Computed values

## GaAlS3 in C2/m, #12
DFT (PBEsol) results
enthalpy of formation: -0.88 eV atom⁻¹

## TiZr2S6, isolated sheet, -2.4% in-plane uniaxial strain perpendicular to the shortest lattice vector
DFT (PBEsol) results
in-plane lateral strain: 0.513 %

## MoSe2, isolated sheet, both in-plane lattice constants changed by +1.5%
DFT (PBEsol) results
calculated smallest valence-to-conduction band gap at the same k-point: 1.418 eV

## AgInS2 in Pmm2
PET-OMAD-S (machine-learned potential) results
E − E(I-42d ordering): 9.350 meV per atom